Computed values

## In2 Sb1 Se5 [Pm, #6], spin-restricted
r²SCAN+rVV10 results
formation enthalpy: -0.48 eV per atom